Computed values

N on O's site in amorphous InGaZnO4 (cooled at 3 K/ps) (at an O site originally bonded to Zn at 1.99 Å, In at 2.03 Å, In at 2.05 Å) was studied in DFT-r2SCAN (remark: a learned potential made the glass; not checked against measurements, and a related check on crystals missed; a single hole may be bound too weakly; one site in one model), where its (1+/0) thermodynamic transition level below the conduction band edge equals 1.07 eV, its (0/1−) thermodynamic transition level below the conduction band edge equals 0.59 eV, its (1+/0) thermodynamic transition level above the valence band edge equals 0.49 eV and its (0/1−) thermodynamic transition level above the valence band edge equals 0.97 eV.
Within DFT-HSE06, O_i in a-In-Zn-O (In:Zn = 1:5) (at a site where it rests at charge 0 as a peroxide ion, with O bonded to Zn at 1.96 Å, Zn at 2.01 Å, Zn at 2.17 Å, and O bonded to Zn at 2.05 Å, In at 2.20 Å) (remark: a learned potential made the glass; not checked against measurements, and a related check on crystals missed; the RPA puts such levels lower in energy; one site in one model) is found to have a (0/2−) thermodynamic transition level below the conduction band edge of 0.58 eV.
oxygen vacancy in amorphous In–Ga–Zn–O (In:Ga:Zn = 10:1:1) (177-atom sample no. 3) was studied in HISS (remark: a learned potential made the glass; not checked against measurements; corrected for the glass's own relaxation), where its CTL (+2/0) depth from the CBM, most stable site at each charge equals -0.45 eV.
F on O's site in amorphous In-Ga-Zn oxide (In:Ga:Zn = 3:1:1) (mean over sites) was studied in DFT-r2SCAN (remark: a learned potential made the glass; not checked against measurements; some sites trap no further electrons; some of its traps are shallow in r2SCAN, and may ionise in a larger cell), where its (1+/1−) thermodynamic transition level below the conduction band edge equals -1.20 eV.
N-doped amorphous In-Zn-O (one N_O, In:Zn = 5:1) (at an O site originally bonded to In at 2.09 Å, In at 2.14 Å, In at 2.19 Å) was studied in DD-PBE0 (remark: a learned potential made the glass; not checked against measurements, and a related check on crystals missed; a single hole may be bound too weakly; one site in one model), where its (1+/0) thermodynamic transition level below the conduction band edge equals -0.06 eV, its (0/1−) thermodynamic transition level below the conduction band edge equals 0.28 eV, its (1+/0) thermodynamic transition level above the valence band edge equals 2.53 eV and its (0/1−) thermodynamic transition level above the valence band edge equals 2.19 eV.
an interstitial O2 molecule in amorphous In-Ga-Zn oxide (In:Ga:Zn = 2:3:1) (at a site beside a void where it rests at charge 0 as a triplet O2 molecule, with O bonded to no metal, and O bonded to Zn at 2.21 Å) was studied in DFT-r2SCAN (remark: a learned potential made the glass; not checked against measurements, and a related check on crystals missed; one site in one model), where its (0/2−) thermodynamic transition level below the conduction band edge equals 0.67 eV, its (0/1−) thermodynamic transition level below the conduction band edge equals 0.96 eV and its (1−/2−) thermodynamic transition level below the conduction band edge equals 0.37 eV.
an O vacancy in amorphous Ga-Zn oxide (Ga:Zn = 1:2) (156-atom sample no. 4) was studied in HSE06 (relaxed in HSE06) (remark: a learned potential made the glass; not checked against measurements; the RPA puts such levels lower in energy), where its CTL (+2/0) depth from the CBM, most stable site at each charge equals 0.08 eV.
O interstitial in amorphous In-Ga-Zn-O (In:Ga:Zn = 3:1:2) (at a site where it rests at charge 0 as a peroxide ion, with O bonded to In at 2.15 Å, In at 2.17 Å, and O bonded to Zn at 2.00 Å, In at 2.26 Å) was studied in DFT-r2SCAN (remark: a learned potential made the glass; not checked against measurements, and a related check on crystals missed; the RPA puts such levels lower in energy; one site in one model), where its (0/2−) thermodynamic transition level below the conduction band edge equals 0.67 eV.